Calculated properties

Crystal & Space group & Method & L* (CIELAB colour) & CIELAB a* & Colour coordinate b* & Chroma C* \\
\hline
Cu1 Ir1 Zr4 & Cmmm, No. 65 & r²SCAN & 82 & -1 & 2 & 2 \\